With HSE06, we obtain for N at the O position (N_O) (next to 1 Co) in Sr4TiCoO8 (space group Cmmm) (1-in-16 replacement) a substitution energy of 4.4 eV.
With PET-OMat-S (machine-learned potential), we obtain for Lu at the Mn position (Lu_Mn) in Heusler Co2MnGa (space group Fm-3m) (1-in-8 replacement) a substitution energy of 0.4 eV.
Calculations on Cu at the Ca position (Cu_Ca) (site 3 of 3) in CaSiO3-walstromite (1-in-6 replacement) with MACE-MPA-0 (machine-learned potential) yield a substitution energy of 6.5 eV.
With PBEsol, we obtain for I substituting for Cl in Cs2NaBiCl6 (space group Fm-3m) (1 in 18) a substitution energy of 0.9 eV.